## bare Mo(110), N atom (bonded to 2 C and Sn; one of 2 alike) of intact adsorbed Sn(NMe2)4, coverage 0.89 per nm²
r2SCAN+rVV10 results
remark: at best metastable, as a reacted form is lower
shortest N–C bond: 1.44 Å
longest N–C bond: 1.45 Å
bond length d(N-Sn): 2.07 Å
height z (z = 0 at the top heavy atom of the adsorbate-free surface): 3.9 Å

## bare non-crystalline InGaZnO4, N atom (bonded to 2 C and Hf) of intact adsorbed HfCp(NMe2)3, surface concentration Γ = 0.86 nm⁻²
r2SCAN+rVV10 results
remark: one small patch, and a learned potential made the glass
shortest N–C bond: 1.45 Å
longest N–C bond: 1.46 Å
bond length d(N-Hf): 2.08 Å
height z (z = 0 at the top heavy atom of the adsorbate-free surface): 1.6 Å

## OH-terminated amorphous HfO2 (6.7 OH nm⁻²), N atom (bonded to 2 C and Hf, and to Hf of the surface) of intact adsorbed Hf(NMe2)4, surface concentration Γ = 0.84 nm⁻²
r2SCAN+rVV10 results
remark: one small patch, and a learned potential made the glass; at best metastable, as a reacted form is lower; a bond of the surface opens
shortest N–C bond: 1.46 Å
longest N–C bond: 1.47 Å
bond length d(N-Hf): 2.26 Å
N–Hf bond length to the surface: 2.33 Å
height z (z = 0 at the top heavy atom of the adsorbate-free surface): 0.8 Å

## bare (111)-oriented iridium surface, N atom (bonded to 2 C and Si, and to Ir of the surface) of intact adsorbed SiMe3(NMe2), surface concentration Γ = 0.98 nm⁻²
r2SCAN+rVV10 results
shortest N–C bond: 1.48 Å
longest N–C bond: 1.49 Å
bond length d(N-Si): 1.85 Å
N–Ir bond length to the surface: 2.31 Å
height z (z = 0 at the top heavy atom of the adsorbate-free surface): 2.5 Å

## clean C54-TiSi2(001) slab, N atom (in C8H24N4Ta; bonded to 2 C and Ta, and to Ti of the surface; one of 2 alike) of reacted Ta(NMe2)5 (split into C8H24N4Ta (on Si and Ti) and C2H6N (on Ti)), surface concentration Γ = 0.64 nm⁻²
r2SCAN+rVV10 results
remark: the thin slab distorts; the surface is metastable, as it has a lower form; other products may be lower
shortest N–C bond: 1.47 Å
longest N–C bond: 1.48 Å
bond length d(N-Ta): 2.31 Å
N–Ti bond length to the surface: 2.14 Å
height z (z = 0 at the top heavy atom of the adsorbate-free surface): 2.3 Å

## (101) face of alpha-cristobalite SiO2 carrying 4.9 hydroxyls per square nanometre as single silanols, N atom (in C8H22HfN3; bonded to 2 C and Hf; one of 2 alike) of the adsorbed product of the step O-Hf(NEt2)3* + NH3 → O-Hf(NH2)(NEt2)2* + HNEt2 (earlier: Hf(NEt2)4 binds at O-H and loses NEt2 as HNEt2), surface concentration Γ = 0.61 nm⁻²
r2SCAN+rVV10 results
remark: the product may have lower forms
shortest N–C bond: 1.45 Å
longest N–C bond: 1.47 Å
bond length d(N-Hf): 2.01 Å
height z (z = 0 at the top heavy atom of the adsorbate-free surface): 2.6 Å

## 0.25 ML O(hcp)/Ru(0001)-(2×2), N atom (bonded to 2 C and Si) of intact adsorbed SiH3(NiPr2), surface concentration Γ = 0.99 nm⁻²
r2SCAN+rVV10 results
remark: at best metastable, as a reacted form is lower
shortest N–C bond: 1.47 Å
longest N–C bond: 1.48 Å
bond length d(N-Si): 1.70 Å
height z (z = 0 at the top heavy atom of the adsorbate-free surface): 3.0 Å

## GaAs(110) (clean surface), N atom (bonded to 2 C and Si, and to Ga of the surface) of intact adsorbed SiMe3(NMe2), surface concentration Γ = 0.74 nm⁻²
r2SCAN+rVV10 results
shortest N–C bond: 1.48 Å
longest N–C bond: 1.49 Å
bond length d(N-Si): 1.83 Å
N–Ga bond length to the surface: 2.17 Å
height z (z = 0 at the top heavy atom of the adsorbate-free surface): 1.7 Å